{"formula": "monoclinic ordered AlP0.375As0.5Sb0.125", "sg": "Pm", "xc": "PET-OMat-S+D3(BJ) (machine-learned potential)", "Voigt–Reuss–Hill shear modulus [GPa]": 39.25, "E_Hill [GPa]": 100.2, "highest Gamma-point phonon wavenumber of the calculated cell [cm^-1]": 448.9, "Poisson's ratio (Hill)": 0.276, "HV (empirical estimate) [GPa]": 5.926, "aggregate compressional wave velocity VP [km/s]": 6.134}
{"formula": "hexagonal Ag5In", "sg": "P-62m", "xc": "SevenNet-0 (machine-learned potential)", "lowest q = 0 optical phonon frequency ν_opt (minus sign if imaginary) [cm^-1]": 53.83}
{"formula": "cubic AlVO4", "sg": "F-43m", "xc": "BLYP", "conduction-band effective mass [m_e]": 3.71}
{"formula": "tetragonal InTiPt6", "sg": "P4/mmm", "xc": "DFT (PBEsol)", "second-order elastic constant C33 [GPa]": 336.0, "second-order elastic constant C44 [GPa]": 105.9, "Poisson's ratio (Hill)": 0.328, "aggregate compressional wave velocity VP [km/s]": 4.527, "aggregate shear-wave velocity VS [km/s]": 2.290, "θD^el [K]": 307.5}
{"formula": "rhombohedral ordered In0.4Ga0.4Al0.2N", "sg": "R3m", "xc": "DFT (PBEsol)", "atomic volume [A^3/atom]": 13}
{"formula": "orthorhombic ordered GaP0.2As0.4Sb0.4", "sg": "Imm2", "xc": "DFT (PBEsol)", "Voigt–Reuss–Hill shear modulus [GPa]": 38.96, "E_Hill [GPa]": 96.99, "Poisson's ratio (Hill)": 0.245, "HV (empirical estimate) [GPa]": 5.883, "aggregate compressional wave velocity VP [km/s]": 4.670}
{"formula": "rhombohedral AuGeAs", "sg": "R3m", "case": "with the lattice vectors of AuSiAs", "xc": "evGW0@r2SCAN", "calculated smallest direct gap [eV]": 1.914}
{"formula": "monoclinic ordered In0.6Ga0.4P0.8Sb0.2", "sg": "Cm", "xc": "DFT (PBEsol)", "remark": "without LO-TO splitting", "top zone-centre optical mode [cm^-1]": 353}